Calculated properties

Within r2SCAN meta-GGA, cerussite (PbCO3) [Pnma] is found to have a net magnetic moment of 0.0 μB/atom. V4Pb3Ba3O16 [No. 166] was studied in r2SCAN meta-GGA, where its net magnetic moment equals 0.0 μB/atom. Within r2SCAN meta-GGA, V3Ag2PoS6 [No. 189] is found to have a net magnetic moment of 0.0 μB/atom. Within r2SCAN meta-GGA, Pb3Pd9Na8 [No. 35] is found to have a net magnetic moment of 0.0 μB/atom. Within r2SCAN meta-GGA, Hg13Mn2Li2O3 [No. 10] is found to have a net magnetic moment of 0.0 μB/atom. Within r2SCAN+rVV10, CuS2Cl6 [No. 2] is found to have a net magnetic moment of 0.0 μB/atom. Pt3Sc5C [No. 193] was studied in r2SCAN meta-GGA, where its net magnetic moment equals 0.0 μB/atom. Within r2SCAN meta-GGA, copper selenophosphate (Cu3PSe4) [No. 31] is found to have a net magnetic moment of 0.0 μB/atom. Within r2SCAN meta-GGA, Th3CeO8 [No. 65] is found to have a net magnetic moment of 0.0 μB/atom. Within r2SCAN+rVV10, Sr2KCsCl6 [No. 71] is found to have a net magnetic moment of 0.0 μB/atom. Mo4Li7N8 [No. 166] was studied in r2SCAN meta-GGA, where its net magnetic moment equals 0.0 μB/atom. KFePtF6 [F-43m] was studied in r2SCAN+U, where its net magnetic moment equals 0.3 μB/atom. PdBrF [P3m1] was studied in r2SCAN+rVV10, where its net magnetic moment equals 0.0 μB/atom. Within r2SCAN meta-GGA, Ba2HgO2I2 [C2/m] is found to have a net magnetic moment of 0.0 μB/atom. Within HSE06 hybrid DFT, HfTl2O2F2 [No. 139] is found to have a net magnetic moment of 0.0 μB/atom. Ag2HF7 [No. 5] was studied in r2SCAN meta-GGA, where its net magnetic moment equals 0.0 μB/atom.